* α-copper(II) orthovanadate, substitutional silicon on the vanadium site (Si_V), sublattice concentration 1/4: DFT (PBEsol) (remark: doubtful: the moment doesn't fit the electron count, so bands are partly filled on this k-mesh) density of states within about 0.4 eV of the Fermi energy 0.319 states/eV per atom, spin polarization around the Fermi energy -14.18 %, total spin magnetic moment of the cell 2.849 μB, maximum site-projected spin moment 0.541 μB